Computed values

With r²SCAN, we obtain for the (010) facet of Zn₂Ba₂PAsO (Cm, monoclinic) (t_film = 6.1 Å) a calculated band gap of 0.96 eV.
With PBEsol, we obtain for a Te substitutional on Cu in Cu₂AgPS₄ (Pmn2₁, orthorhombic) (sublattice concentration 1/8) (remark: doubtful: the moment doesn't fit the electron count, so bands are partly filled on this k-mesh) a net spin moment of the cell of 0.730 μB and a largest spin moment on one atom of 0.139 μB.
With PBEsol, we obtain for the (110) facet of Sn₃In₈ (C2/m, monoclinic) (t_film = 4.3 Å) a work function of 4.11 eV.
Calculations on BiCu₃Se₄ (Pmn2₁, orthorhombic) with r²SCAN+rVV10 yield a density of states within about 0.4 eV of the Fermi level of 0.609 states/eV per atom.
Calculations on Mo₂Nb₄ZrHfB₈ (P2/m, monoclinic) with TASK yield a density of states within about 0.4 eV of the Fermi level of 0.227 states/eV per atom.
With r²SCAN, we obtain for the (100) facet of Al₅Rh₂Hf (I4/mmm, tetragonal) (t_film = 4.1 Å) a work function of 4.35 eV.
Calculations on a neutral Al vacancy (site 5 of 5) in Al₅In₂P₅As₂ (R3m, rhombohedral) (42-atom host supercell) with PBEsol (remark: doubtful: it relaxed to a cell whose proportions differ from the given one's by over 8%) yield a net spin moment of the cell of 1.375 μB and a largest spin moment on one atom of 0.158 μB.
In experiments on TaKO3 (Pm-3m), a = 3.99 Å (perovskite, cubic perovskite cell). With HSE06, we obtain for cubic perovskite TaKO₃ a lattice constant a of 3.988 Å.
Calculations on the (112̄0) facet of PbMg₂S₃ (P3̄m1, trigonal) (t_film = 7.6 Å) with r²SCAN yield a surface energy of 0.56 J/m2.
Calculations on MoW₃S₃Se₅ (Pm, monoclinic) with rev-vdW-DF2 yield a calculated widest gap near the Fermi level of 0.896 eV and a calculated gap between filled and empty levels of 0.896 eV.
Calculations on a neutral C vacancy (site 1 of 4) in Ge3SiC4 (Pm) (32-atom cell, from the pure elements) with HSE06 (remark: doubtful: it includes the strain energy of another functional's geometry) yield a formation energy of -0.95 eV.
Calculations on the (112̄0) facet of Al₃InP₂As₂ (R3m, rhombohedral) (t_film = 4.0 Å) with r²SCAN yield a surface energy of 0.67 J/m2.
With r²SCAN+SOC, we obtain for a Hf substitutional on Mo in GaMo₂C MAX phase (P6₃/mmc, hexagonal) (sublattice concentration 1/16) a density of states within about 0.4 eV of the Fermi level of 0.556 states/eV per atom.
With PBEsol, we obtain for the (101) surface of Zr4CoGa (P4/mcc) (6.2 Å film) a work function of 3.74 eV.
Calculations on a neutral Au-on-Sn antisite defect (site 3 of 3) in Sn₆CuAu₃Ni₂ (P3̄m1, trigonal) (36-site supercell, all Δμ = 0 relative to the elemental phases) with PBEsol yield a formation energy of 0.91 eV.
With HSE06, we obtain for the (100) facet of MoW₃V₃ (P1̄, triclinic) (t_film = 9.2 Å) a calculated band gap of 0.00 eV.
With v2-sregTM, we obtain for the (010) surface of SrW2O6 (C2/m) (17.6 Å film) an electron affinity of 4.52 eV.
With PBEsol, we obtain for a neutral H vacancy (site 2 of 2) in PdCs₂H₄ (P4₂/mnm, tetragonal) (28-atom host supercell) a net spin moment of the cell of 1.001 μB and a largest spin moment on one atom of 0.285 μB.
Calculations on a Bi substitutional on Si (4-fold site) in AlNi₄Y₂Si₃ (C222, orthorhombic) (sublattice concentration 1/9) with v2-sregTM yield a density of states within about 0.4 eV of the Fermi level of 0.586 states/eV per atom.
Calculations on ZnAgYLa (F4̄3m, cubic) with PBEsol yield a density of states within about 0.4 eV of the Fermi level of 1.028 states/eV per atom.
Calculations on a neutral Ni vacancy (13-fold site) in Ni6BSi2 (P31m) (27-atom cell, from the pure elements) with AM05 (remark: doubtful: it includes the strain energy of another functional's geometry) yield a formation energy of 1.39 eV.
With r²SCAN, we obtain for the (001) facet of Ag₃CaSr (Cmcm, orthorhombic) (t_film = 9.3 Å) a calculated band gap of 0.00 eV.
Calculations on Ni₇Ca₃Si₂ (R3̄m, rhombohedral) with r²SCAN yield a bulk modulus of 108 GPa.
Calculations on the (112̄0) facet of Be₂LiNaP₂ (P3̄m1, trigonal) (t_film = 5.5 Å) with PBEsol yield a mean distance to the nearest neighbour of 2.312 Å, a distance between the film's outermost nuclei of 3.893 Å and a shortest distance between two atoms of 2.091 Å.